Computed values

Task: estimate the r²SCAN result for Cs2RbScF6 in Fm-3m.
Answer: formation energy from the elements -3.57 eV per atom